crystal; symmetry; system; theory; remark; result
cubic SrGeF6; Fm-3m; +1.2% biaxial strain parallel to (111); PBEsol; -; "energy relative to the unstrained cell 0.607 meV/atom; mean in-plane stress, positive in tension 0.441 GPa"
monoclinic Al3InN2P2; Cm; -; HSE06; -; formation energy -0.51 eV per atom
rhombohedral Zn3CdGeO6; R3m; -; LDA; doubtful: it includes the strain energy of another functional's geometry; formation energy -1.53 eV per atom
Ti2TaMo3; Cmm2; -; EAM (force field); -; bulk modulus 184 GPa
stannite-type ZnCu2SiTe4; -; -; LDA; -; volume 25.9 Å³ per atom
Ti2SnN; R-3m; -; HISS; without LO-TO splitting; highest zone-center phonon 602 cm⁻¹
YAu2Ga3; P6/mmm; -; PET-MAD-S 1.6 (machine-learned potential); -; volume 18.8 Å³ per atom
rhombohedral In2LaNaCl6; R3; -; r2SCAN; -; formation energy -1.88 eV per atom
orthorhombic Sc2SeS2; Fdd2; -; PET-MAD-S 1.6 (machine-learned potential); -; bulk modulus 54 GPa
hexagonal SnCuSr; P63/mmc; -; PET-OMAD-S (machine-learned potential); -; "elastic constant C44 22.55 GPa; Poisson's ratio (Hill average) 0.346; longitudinal speed of sound in a polycrystal 3.282 km/s; transverse speed of sound in a polycrystal 1.591 km/s; elastic Debye temperature 179.0 K"
tetragonal Pt2TiZrSi2; P-4m2; -; PBEsol; -; lowest optical phonon at the zone centre (negative if imaginary) 104.9 cm⁻¹
TaWNb2C4; Pmm2; -; HSE06; -; density of states within about 0.2 eV of the Fermi level 0.463 states/eV per atom
orthorhombic Al5As2Sb3; Imm2; -; GW (G₀W₀@r²SCAN); -; calculated band gap 1.59 eV
cubic SnNiRhHf; F-43m; -; HSE06; -; "elastic constant C44 61.24 GPa; Poisson's ratio (Hill average) 0.398"
monoclinic Li3SbSeS3; Cm; -; PBEsol; -; volume 22.1 Å³ per atom
Pd2Si; P-62m; -; r²SCAN+rVV10; -; density of states within about 0.2 eV of the Fermi level 0.198 states/eV per atom